DFT results

r2SCAN meta-GGA run on MnLiK2H6 (P-3m1, no. 164) finished: electron effective mass in the ab plane = 2.4 m₀, c-axis electron effective mass = 1.1 m₀
r2SCAN meta-GGA run on Pt3Ni (Pmmm, no. 47) finished: Fermi-level DOS projected onto Ni 3d orbitals (per eV per Ni atom) = 1.35, Fermi-level DOS projected onto Pt 5d orbitals (per eV per Pt atom) = 0.84
r2SCAN+rVV10 run on C5H6CoO4 (P2/c) finished: V/N = 9.1 Å^3/atom
r2SCAN+U shifted to the HSE06 gap run on Na2CrCO7P (P2_1/m, no. 11) finished: long-wavelength limit of the optical refractive index n∞ = 1.62, ε∞ = 2.61, index of refraction at 589 nm = 1.63, long-wavelength birefringence = 0.115, birefringence Δn at 589 nm = 0.123, Abbe value = 47
r2SCAN+rVV10 run on C12H8N2O6U (Cc, no. 9) finished: density-of-states mass of conduction electrons = 32 m₀, Nc at 300 K = 4.6e+21 cm^-3, E_CB2 − E_CB1 = 0.00 eV, hole DOS effective mass = 25 m₀, VB effective density of states at 300 K = 3.1e+21 cm^-3, VB1–VB2 splitting = 0.00 eV
r2SCAN meta-GGA run on CuCaP2O7 (P-1, no. 2) finished: band-gap shift per unit pressure = -24.7 meV/GPa, computed ∂Eg/∂(ln V) = 1.89 eV, computed direct band gap deformation potential ∂Eg,dir/∂ln V = 1.78 eV, log-log slope of magnetic moment versus volume = -0.01, bulk modulus B = 76.7 GPa
r2SCAN meta-GGA run on PuOBr (P4/nmm) finished: valence-band hole effective mass within the ab plane = 22 m₀, hole effective mass along the c axis = 45 m₀
r2SCAN meta-GGA run on Rb3H6TeO6Cl3 (R-3c, no. 167) finished: abs(CQ) for Cl = 4.90 MHz, highest nuclear quadrupole resonance frequency of chlorine = 2.49 MHz, electric field gradient Vzz at O = -13.0 ×10²¹ V/m², EFG asymmetry parameter η at the O site = 0.87, abs(CQ) for O = 8.07 MHz, highest nuclear quadrupole resonance frequency of oxygen = 2.18 MHz
r2SCAN meta-GGA run on AlMgRbF6 (Imma, no. 74) finished: hull distance = 0.0 meV atom⁻¹, cohesive energy Ec = 4.99 eV/atom, crystal density = 3.37 g/cm3
r2SCAN meta-GGA run on MoIrZn (P4mm) finished: real part of the relative permittivity at 633 nm = 9.6, Im(ε) at 633 nm = 33
r2SCAN meta-GGA run on AlB2-type Al2Th finished: nearest-neighbour spacing d(Al–Al) = 2.54 Å, minimum Th–Al interatomic distance = 3.29 Å
r2SCAN meta-GGA run on Sn5Cu6Yb3 (Immm, no. 71) finished: reflectance at 450 nm = 50 %, reflectance at 550 nm = 54 %, reflectance at 633 nm = 55 %, reflectance at 650 nm = 55 %
r2SCAN meta-GGA run on Ca2NiAl4Si2 (I4/mmm) finished: optical absorption per unit volume of a small spherical particle in water between 400 and 700 nm = 8.8 μm²/μm³, optical absorption per unit volume of a small spherical particle in water between 700 and 1350 nm = 4.1 μm²/μm³
r2SCAN meta-GGA run on BiRh3Mg3 (R-3m, no. 166) finished: rhodium 4d occupation number per atom = 8.8, mean energy of the filled rhodium 4d states measured from the Fermi level = -2.57 eV, bismuth 6s occupation number per atom = 1.7, mean energy of the filled bismuth 6s states measured from the Fermi level = -12.37 eV, bismuth 6p occupation number per atom = 3.6, mean energy of the filled bismuth 6p states measured from the Fermi level = -4.41 eV
r2SCAN meta-GGA run on Ti2IrPdAl2 (P-6m2) finished: magnetic moment per atom = 0.00 μB per atom
r2SCAN+U run on Tl2SnVF6 (Pmmn) finished: mean local plus induced spin moment per V atom = 3 μB
HSE06 hybrid DFT run on SrO2 (Pnma, no. 62) finished: computed band gap = 4.25 eV
r2SCAN meta-GGA run on ordered LaGe1.5Si0.5 (Pmm2, no. 25) finished: optical absorption per unit volume of a small spherical particle in water between 400 and 700 nm = 16 μm²/μm³, optical absorption per unit volume of a small spherical particle in water between 700 and 1350 nm = 5.5 μm²/μm³
r2SCAN+rVV10 run on RbGe3P3 (Pmc2_1, no. 26) finished: density-of-states mass of conduction electrons = 0.50 m₀, Nc at 300 K = 9e+18 cm^-3, E_CB2 − E_CB1 = 0.77 eV, hole eff. mass = 1.0 m₀, hole DOS effective mass = 2.0 m₀, VB effective density of states at 300 K = 6.9e+19 cm^-3
r2SCAN meta-GGA run on PaGaS4 (I4_1/amd, no. 141) finished: hull distance = 64 meV atom⁻¹, cohesive energy Ec = 4.81 eV/atom, crystal density = 4.93 g/cm3, formation energy per atom including spin-orbit coupling = -1.315 eV/atom
r2SCAN+rVV10 run on C22H24O16Pr2 (P-1) finished: hole eff. mass (a direction) = 2.9 m₀, hole mass along an axis tilted 19° from [101] = 38 m₀
r2SCAN meta-GGA run on Al2Cu3PdHf2 (P3m1, no. 156) finished: unscreened plasma energy of the conduction electrons = 3.39 eV, smallest principal Drude plasma energy ħω_p = 2.12 eV, energy of the lowest plasmon mode = 14.54 eV, solar absorptance αs (opaque) = 49 %, fraction of daylight transmitted by a 10-nm-thick film = 26 %, hyperbolic spectral bandwidth Δ(ħω) = 0.05 eV
r2SCAN+U run on NiRa2Te3O12 (R-3m, no. 166) finished: electric field gradient Vzz at Ra = 3.37 ×10²¹ V/m², EFG asymmetry parameter η at the Ra site = 0.00, electric field gradient Vzz at Ni = 1.06 ×10²¹ V/m², EFG asymmetry parameter η at the Ni site = 0.01, abs(CQ) for Ni = 4.16 MHz, highest nuclear quadrupole resonance frequency of nickel = 2.08 MHz
r2SCAN meta-GGA run on Cu5PtNi6 (Immm, no. 71) finished: computed band gap = 0.00 eV
r2SCAN meta-GGA run on Sn2Ni2HfSc (P3m1, no. 156) finished: V/N = 18.2 Å^3/atom
r2SCAN meta-GGA run on CoNaIO6 (P312, no. 149) finished: electric field gradient Vzz at O = -13.5 ×10²¹ V/m², EFG asymmetry parameter η at the O site = 0.86, abs(CQ) for O = 8.33 MHz, highest nuclear quadrupole resonance frequency of oxygen = 2.25 MHz
r2SCAN meta-GGA run on FeTi6S2 (P-62m, no. 189) finished: log-log slope of magnetic moment versus volume = 8.18, bulk modulus B = 146 GPa
r2SCAN meta-GGA run on Zn7AgSr2 (P-4m2, no. 115) finished: V/N = 20.4 Å^3/atom
r2SCAN meta-GGA run on Ga4AgPd3Sr2 (P-4m2, no. 115) finished: optical absorption per unit volume of a small spherical particle in water between 400 and 700 nm = 35 μm²/μm³, optical absorption per unit volume of a small spherical particle in water between 700 and 1350 nm = 3.7 μm²/μm³
r2SCAN meta-GGA run on GaSc4Te3 (P2/c, no. 13) finished: minimum Sc–Ga interatomic distance = 2.68 Å, minimum Sc–Te interatomic distance = 2.90 Å
r2SCAN+rVV10 run on Ba2Se3 (C2/m) finished: electron effective mass at 4° from [101] = 0.14 m₀, electron effective mass at 15° from [10−1] = 1.2 m₀, me* along b = 5.8 m₀
r2SCAN meta-GGA run on Gd2AlGe6 (C2/m) finished: electronic DOS at the Fermi energy = 0.25 per eV per atom